First-principles data

[transition-state theory on rev-vdW-DF2//r²SCAN+rVV10] amorphous Si3N4 with F and NH surface densities of 4.3 and 4.3 nm⁻², respectively, reaction N-H* + Ru(EtCp)2 → N-Ru(EtCp)* + EtCpH (Ru(EtCp)2 = bis(ethylcyclopentadienyl)ruthenium), 1.16 nm² cell, gas at 10 Pa (remark: this method missed its lab check on sticking probabilities; crowded by its periodic images; its edge-sharing tetrahedra may be unusually reactive; one patch of a glass that a learned potential made; the slab has a lower form): Arrhenius E_a of the reaction from the adsorbed state at 250 °C = 2.33 eV, lg(k/s⁻¹) for the reaction starting from the adsorbed state, 250 °C = -9.6, base-10 logarithm of the per-site forward rate in s⁻¹ at 250 °C, assuming no reverse reaction = -16.4